Calculated properties

ωB97M-V//ωB97X-D3(BJ) run on gas-phase ligand exchange Rh(EtCp)(chd) + AlH3 → RhH(chd) + AlH2(EtCp), chd: 1,3-cyclohexadiene finished: Eckart tunnelling factor κ at 100 °C for the highest TS = 1, Eckart tunnelling factor κ at 200 °C for the highest TS = 1, Eckart tunnelling factor κ at 300 °C for the highest TS = 1, Eckart tunnelling factor κ at 400 °C for the highest TS = 1
ωB97M-V//ωB97X-D3(BJ) run on the gas-phase ligand exchange SiF3CH2CH3 + Zn(C2H5)2 → SiF2(CH2CH3)2 + Zn(C2H5)F finished: Eckart tunnelling factor κ at 100 °C for the highest TS = 1, Eckart tunnelling factor κ at 200 °C for the highest TS = 1, Eckart tunnelling factor κ at 300 °C for the highest TS = 1, Eckart tunnelling factor κ at 400 °C for the highest TS = 1
ωB97M-V//ωB97X-D3(BJ) run on gas-phase reaction Ir(hfac)(CO)2 + Al(CH3)3 → Ir(CH3)(CO)2 + Al(hfac)(CH3)2, hfac: hexafluoroacetylacetonate finished: Eckart tunnelling factor κ at 100 °C for the highest TS = 1, Eckart tunnelling factor κ at 200 °C for the highest TS = 1, Eckart tunnelling factor κ at 300 °C for the highest TS = 1, Eckart tunnelling factor κ at 400 °C for the highest TS = 1
ωB97M-V//ωB97X-D3(BJ) run on gas-phase reaction Ru(acac)2(CO) + SiH3OH → RuH(OSiH3)(acac)2(CO), second reactant: a molecular model of a lone silanol, in its smallest model; surface modeled: silica; acac: acetylacetonate finished: Eckart tunnelling factor κ at 100 °C for the highest TS = 1, Eckart tunnelling factor κ at 200 °C for the highest TS = 1, Eckart tunnelling factor κ at 300 °C for the highest TS = 1, Eckart tunnelling factor κ at 400 °C for the highest TS = 1